* MoO2Br2* → MoO2Br* + Br* on O-precovered, Si-terminated tetragonal MoSi2(112) (12.1 O/nm²), slab cell with a surface area of 1.24 nm²: r²SCAN+rVV10//rev-vdW-DF2 (remark: the same calculation in rev-vdW-DF2 missed its lab check on clean surfaces' barriers; the surface itself rearranges; the layer rearranges into a higher form than its reference, and a lower one may exist; the layer has a lower arrangement that the search missed; may include a further rebuilding of the surface) reverse reaction barrier with respect to separately adsorbed products 2.07 eV
* dissociation of adsorbed H2O into adsorbed OH and H on C2H5-precovered Ru(10-15) (5.9 C2H5 per nm²), slab cell with a surface area of 1.35 nm²: RPBE//rev-vdW-DF2 (remark: the layer rearranges into a lower form than its reference; the layer has a lower arrangement that the search missed; the search may have missed a lower arrangement of the layer) reverse reaction barrier with respect to separately adsorbed products 1.43 eV
* reaction HI* → H* + I* on Ir(111) precovered with 1.9 (Cp) per nm², slab cell with a surface area of 1.61 nm²: RPBE//rev-vdW-DF2 (remark: the layer has a lower arrangement that the search missed; counts from the reactant's rearranged layer; the top may be too high, as its layer is in a higher form than the reactant's; the saddle is mainly another motion than the bond's breaking) reverse reaction barrier with respect to separately adsorbed products 1.71 eV
* surface reaction SiH2Cl2* → SiH2Cl* + Cl* over Si-terminated TaSi2(10-12) with a preadsorbed Cl density of 9.2 per nm², slab cell with a surface area of 1.53 nm²: rev-vdW-DF2 (remark: this method missed its lab check on clean surfaces' barriers; the surface itself rearranges; the layer rearranges into a higher form than its reference, and a lower one may exist; an adsorbed state may be short-lived; the layer has a lower arrangement that the search missed; counts from the reactant's rearranged layer; the top may be too high, as its layer is in a higher form than the reactant's; may include a further rebuilding of the surface; the layer is metastable; only an estimate, as no saddle converged) reverse reaction barrier with respect to separately adsorbed products 1.65 eV
* elementary step SiH2I2* → SiHI2* + H* on the Ni/Si-terminated NiSi(111) surface precovered by 0.6 iPr-dad nm⁻², 1.54 nm² cell, iPr-dad: 1,4-diisopropyl-1,4-diazabutadiene: r²SCAN+rVV10//rev-vdW-DF2 (remark: the same calculation in rev-vdW-DF2 missed its lab check on clean surfaces' barriers; a lower path, on which other bonds change too, may exist; further bonds break past the saddle) reverse reaction barrier with respect to separately adsorbed products 1.46 eV, apparent activation barrier, referenced to the gas-phase reactant -0.84 eV
* SiH3Cl* dissociation into SiH3* and Cl* on Si-terminated Mo3Si(110) with 7.4 preadsorbed Br atoms per nm², slab cell with a surface area of 1.35 nm²: rev-vdW-DF2 (remark: this method missed its lab check on clean surfaces' barriers; the layer rearranges into a higher form than its reference, and a lower one may exist; an adsorbed state may be short-lived) reverse reaction barrier with respect to separately adsorbed products 0.09 eV
* CH3CH2OH* → CH3CH2O* + H* on Rh(111) at a MeCp precoverage of 1.9 nm⁻², slab cell with a surface area of 1.57 nm²: RPBE//rev-vdW-DF2 reverse reaction barrier with respect to separately adsorbed products 0.48 eV
* the reaction AlH(CH3)2* → Al(CH3)2* + H* on Al-terminated RuAl(100) precovered with 6.5 CH3 per nm², 1.07 nm² cell: optB88-vdW//rev-vdW-DF2 (remark: the same calculation in rev-vdW-DF2 missed its lab check on clean surfaces' barriers; the layer rearranges into a higher form than its reference, and a lower one may exist; an adsorbed state may be short-lived; the barrier may be too high, as the path starts above the reactants' lowest state) reverse reaction barrier with respect to separately adsorbed products 0.96 eV
* SiH4* → SiH3* + H*, Co/Si-terminated CoSi(100), 1.3 iPr-amd nm⁻² precoverage, 1.56 nm² cell, iPr-amd: N,N'-diisopropylacetamidinate: r²SCAN+rVV10//rev-vdW-DF2 (remark: the same calculation in rev-vdW-DF2 missed its lab check on clean surfaces' barriers; the saddle has no imaginary mode on a rigid slab; the saddle is mainly another motion than the bond's breaking; the slab's lower magnetic state isn't used) reverse reaction barrier with respect to separately adsorbed products 0.64 eV, apparent activation barrier, referenced to the gas-phase reactant -1.28 eV
* the reaction cyclo[CCCHCHCHCH]* → cyclo[CCCCHCHCH]* + H* on Si-terminated tetragonal WSi2(112) precovered with 14.5 Si per nm², 1.24 nm² cell: RPBE//rev-vdW-DF2 (remark: the surface itself rearranges; the layer rearranges into a lower form than its reference; the barrier may be far too high, as the path may not begin at the reactant's lowest pose; the search may have missed a lower arrangement of the layer) reverse reaction barrier with respect to separately adsorbed products 2.03 eV
* reaction SiCl4* → SiCl3* + Cl* on Si-terminated IrSi(011) (axes b < a < c) precovered with 10.2 P per nm², slab cell with a surface area of 1.57 nm²: optB88-vdW//rev-vdW-DF2 (remark: the same calculation in rev-vdW-DF2 missed its lab check on clean surfaces' barriers; the surface itself rearranges; the layer rearranges into a higher form than its reference, and a lower one may exist; an adsorbed state may be short-lived; DFT didn't follow the whole path) reverse reaction barrier with respect to separately adsorbed products 0.53 eV
* the reaction H2O* + O* → 2 OH* on Ru/Si-terminated CsCl-type RuSi(110) precovered with 14.4 Si per nm², 0.97 nm² cell: rev-vdW-DF2 (remark: this method missed its lab check on clean surfaces' barriers; the surface itself rearranges; an adsorbed state may be short-lived) reverse reaction barrier with respect to separately adsorbed products 0.67 eV